Simulation summary

HSE06 predicts that Au6In5 (C2/m) (-1.5% uniaxial strain along [100]) has a density of electronic states g(E) within roughly 0.4 eV on either side of the Fermi level of 0.280 states/eV per atom, a strain energy E$_s$ of 0.949 meV atom⁻¹ and a σ (uniaxial, tension positive) of -1.140 GPa.

PBEsol gives Ba4AgAu2Bi (R3m) (R3m order with 75% unlike pairs) a density of electronic states g(E) within roughly 0.4 eV on either side of the Fermi level of 0.567 states/eV per atom and an energy difference ΔE with respect to the R$\bar{3}$m ordered configuration of -2.820 meV atom⁻¹.

r2SCAN predicts that HfZr2Ru4Ge2Si2 (Immm) has a density of electronic states g(E) within roughly 0.4 eV on either side of the Fermi level of 0.573 states/eV per atom.

HSE06 predicts that Ba$_3$CrO$_9$Ta$_2$ (P$\bar{3}$m1, no. 164) has a density of electronic states g(E) within roughly 0.4 eV on either side of the Fermi level of 0.107 states/eV per atom, a degree of spin polarisation around E$_F$ of -90.04 % and a highest spin moment of any atom of 2.446 Bohr magnetons.

PBEsol gives AuAg5Sn6 (P-3m1) a density of electronic states g(E) within roughly 0.4 eV on either side of the Fermi level of 0.351 states/eV per atom.

r2SCAN gives AuNi$_9$Sn$_2$ (P$\bar{3}$m1, no. 164) a density of electronic states g(E) within roughly 0.4 eV on either side of the Fermi level of 1.099 states/eV per atom.

PBEsol gives AuPd$_5$Sn$_3$ (P6$_3$/mcm, no. 193) (under 7.5 GPa pressure) a density of electronic states g(E) within roughly 0.4 eV on either side of the Fermi level of 0.317 states/eV per atom.

BEEF-vdW gives Fe4Co3PdB4 (Amm2) (+5.4% shear strain between [100] and [010]) a density of electronic states g(E) within roughly 0.4 eV on either side of the Fermi level of 0.842 states/eV per atom, a degree of spin polarisation around E$_F$ of -37.03 % and a highest spin moment of any atom of 1.990 Bohr magnetons.

r2SCAN gives Cu$_8$IrNi$_2$Ru (I4/mmm, no. 139) a density of electronic states g(E) within roughly 0.4 eV on either side of the Fermi level of 0.801 states/eV per atom, a shear modulus (VRH average) of 65.68 GPa, a Young's modulus (Voigt–Reuss–Hill average) of 177.5 GPa, an elastic stiffness c11 of 273.3 GPa, an elastic stiffness c12 of 166.4 GPa and an elastic stiffness c13 of 175.3 GPa.

HSE06 predicts that TiAg (R-3m) has a density of electronic states g(E) within roughly 0.4 eV on either side of the Fermi level of 0.989 states/eV per atom.

PBEsol gives Co$_3$SiTi$_2$ (P6$_3$/mmc, no. 194) a density of electronic states g(E) within roughly 0.4 eV on either side of the Fermi level of 1.069 states/eV per atom, a shear modulus (VRH average) of 98.48 GPa, a Young's modulus (Voigt–Reuss–Hill average) of 257.4 GPa, an elastic stiffness c11 of 414.7 GPa, an elastic stiffness c12 of 114.4 GPa and an elastic stiffness c13 of 134.9 GPa.

HSE06 gives AlLuPd (Pnma, no. 62) (-3% [001] uniaxial strain) a density of electronic states g(E) within roughly 0.4 eV on either side of the Fermi level of 0.345 states/eV per atom, a strain energy E$_s$ of 4.550 meV atom⁻¹ and a σ (uniaxial, tension positive) of -2.607 GPa.